Calculated properties

When Ca3CeNp2N6 (space group C2/m, monoclinic) is calculated with hybrid DFT (HSE06), the calculated E_gap is 1.35 eV.
We ran DFT (r2SCAN) on Li3Y2PaS6 (space group C2/m, monoclinic) and found that its calculated E_gap is 0.00 eV.
We ran DFT (r2SCAN) on CrIr5 (space group P-62m, hexagonal) and found that its calculated E_gap is 0.00 eV.
When Y3AgSn3 (space group C2/m, monoclinic) is calculated with DFT (r2SCAN), the calculated E_gap is 0.00 eV.